Calculated properties

Q: What does HSE06 give for molybdenum-site tungsten (WMo) (next to 2 Mo and 6 Ta) in Ta3Mo5 (space group P4/mmm, tetragonal) (1 in 20)?
A: The density of states within about 0.4 eV of the Fermi energy is 0.462 states/eV per atom.

Task: estimate the optB86b-vdW result for a two-dimensional structure of TiNiSnS3.
Answer: density of states within about 0.4 eV of the Fermi energy 0.369 states/eV per atom